LaTb2Se4 (lanthanum terbium selenide) in Cmcm, #63 was studied in r²SCAN+rVV10, where its formation enthalpy equals -2.25 eV/atom.

Sr2CaPd in Pnma was studied in DFT (r2SCAN), where its formation enthalpy equals -0.37 eV/atom.

Within vdW-DF3-opt2, Sb3Te2 in P-3m1, #164 is found to have a formation enthalpy of -0.07 eV/atom.

Within DFT (r2SCAN), Ti3B4 (titanium boride) in Immm, #71 is found to have a formation enthalpy of -0.99 eV/atom.

Pb3GeO5 in P21 was studied in hybrid DFT (HSE06), where its formation enthalpy equals -1.31 eV/atom.

Within DFT (r2SCAN), intermetallic Fe13Rh3 in P4/mmm, #123 is found to have a formation enthalpy of -0.12 eV/atom.

Within DFT (r2SCAN), Ho2S (holmium sulfide) in Pnma, #62 is found to have a formation enthalpy of -1.46 eV/atom.

Y3In2Ga3O12 garnet was studied in DFT (r2SCAN), where its formation enthalpy equals -2.74 eV/atom.